DFT results

Fe15Si (Pm-3m) was studied in r²SCAN+rVV10, where its density of states N(E) averaged over approximately EF ± 0.4 eV equals 0.602 states/eV per atom, its spin polarization around the Fermi energy equals -44.20 % and its maximum site-projected spin moment equals 2.818 Bohr magnetons.